Simulation summary

crystal; symmetry; functional; total magnetic moment per atom [Bohr magnetons per atom]
SrPb2P2; R-3m, No. 166; r2SCAN; 0.00